C$_{6}$H$_{6}$* + O* → cyclo[CCHCHCHCHCH]* + OH* on the Ir(111) surface | r2SCAN+rVV10//rev-vdW-DF2 (remark: the same calculation in rev-vdW-DF2 missed its lab check) | reaction barrier referenced to the separately adsorbed reactants 1.92 eV
bare Mo(110), reaction Ru(EtCp)2 → Ru(EtCp)* + EtCp* (Ru(EtCp)2 = bis(ethylcyclopentadienyl)ruthenium) at a full inhibitor layer of bis(dimethylamino)dimethylsilane (bound by SiMe2(NMe2)2 → SiC6H17N2* + ½ H2; 2.0 per nm²), 1.54 nm² cell, gas at 10 Pa | transition-state theory on optB88-vdW//r2SCAN+rVV10 (remark: not checked against measurements; from a constrained structure, not a true saddle; the inhibitors move aside, over an unknown barrier; with estimated vibrations) | log10 k$_{fwd}$ (k$_{fwd}$ in s⁻¹, adsorbed reactant) at 250 °C 0.1
one O adatom on unsupported puckered single-layer GeS | r2SCAN+rVV10 (remark: the same atoms are lower as another defect; depends on the cell's size; not checked against measurements) | binding energy of the free neutral atom to the sheet (positive if bound) 4.54 eV
amorphous Ga$_{2}$O$_{3}$, Ga atom (neighbours O at 1.88, 1.91, 1.97 and 1.98 Å; H at 1.61 Å; nearest metal Ga at 2.83 Å; 1.61 Å from the defect) at an O vacancy holding one H (charge 0; as H on metal; the missing O was bonded to 3 Ga; nearest metals Ga at 1.7 Å, Ga at 1.8 Å, Ga at 2.1 Å, Ga at 3.4 Å and Ga at 3.4 Å) | r2SCAN meta-GGA (remark: not checked against measurements; a learned potential made the glass; this method's Ga and In couplings were 30 to 70% too small in two measured radicals; the isotropic part lacks core polarization; this form is never the stable one in HSE06) | a$_{iso}$ for ⁶⁹Ga 498 MHz | ⁶⁹Ga hyperfine tensor eigenvalue closest to zero 477 MHz | principal ⁶⁹Ga HFCC (middle in magnitude) 479 MHz | principal ⁶⁹Ga HFCC (largest in magnitude) 539 MHz